TM predicts that CrRh₂Se₄ (C2/m) (magnetic ordering: UUD) (remark: doubtful) has an energy relative to the ferromagnetically initialized state of -48.66 meV per Cr atom.